Simulation summary

We ran HSE06@PBE on a freestanding sheet of LiPO2H2 [C2/m, No. 12] (2 layers thick) and found that its electron affinity is 0.7 eV.